Calculated properties

Calculations on UZr2B6 [P6/mmm] with PBE yield a volume of 11 Å³ per atom.
With r2SCAN+rVV10, we obtain for squaric acid (C₄H₂O₄) a volume of 9 Å³ per atom.
With r²SCAN, we obtain for tetragonal LaRh₂Sb₂ [#129] a volume of 22 Å³ per atom.
Calculations on FeGaIrO6 [Cmmm] with r2SCAN+U yield a volume of 10 Å³ per atom.
Calculations on tetragonal Mg₁₂Ni₂Cd₃ [#139] with r²SCAN yield a volume of 20 Å³ per atom.
With r²SCAN, we obtain for tetragonal Ta₂CuSnAs₄ [#121] (spin polarisation off) a volume of 25 Å³ per atom.
Calculations on Mg4Zr5Zn [P4mm] with r²SCAN yield a volume of 22 Å³ per atom.
With r²SCAN, we obtain for La5Cr3Tc3O18 [Cm] a volume of 12 Å³ per atom.